Computed values

cubic Ag2ScAl (space group #225), r2SCAN-relaxed structure by r2SCAN + Boltzmann transport with a constant mean free path (remark: this method missed its lab check) → ordinary weak-field Hall coefficient at 295 K (negative if electron-like) 2.81 ×10⁻¹⁰ m³/C
H-terminated Si(111) with one H per top-layer Si atom, etch step (*Si)2SiBr2 + Br2(g) → (*Si)SiBr3 + *SiBr (Br2 breaking the Si-Si back bond; once the site has reacted with 1 HBr), 1.15 nm² supercell by rev-vdW-DF2//r2SCAN+rVV10 (remark: not checked against measurements) → adsorption energy before reaction (negative if bound) -0.35 eV, reaction energy (from the separated reactants to the product, at the best site found) -0.92 eV
amorphous In-Ga-Zn oxide (In:Ga:Zn = 5:1:3), Zn atom (bonded to 4 O; to 5 O without the defect; 2.29 Å from the defect) at an O vacancy (charge +2; the missing O was bonded to 1 In, 1 Ga and 2 Zn; nearest metals Zn at 2.0 Å, Zn at 2.3 Å, In at 2.6 Å, Ga at 2.9 Å and Ga at 3.2 Å) by HSE06 on r2SCAN geometries (remark: such values missed their lab check; a learned potential made the glass; includes a lasting rearrangement of the glass) → quadrupole coupling C_Q of ⁶⁷Zn 25.1 MHz
polar orthorhombic (Pca21) HfO2 with In on 18.8% of the cation sites and compensating vacancies on 4.69% of the O sites, stress-free, one quasi-random Hf26In6O61 cell, uniform polarization reversal with oxygen crossing the cation planes, through Pbcm by r2SCAN+rVV10 (remark: this method missed its lab check; real films switch at far lower fields) → intrinsic coercive field from the path's steepest slope (forward) 26.3 MV/cm, intrinsic coercive field from the path's steepest slope (backward) 19.1 MV/cm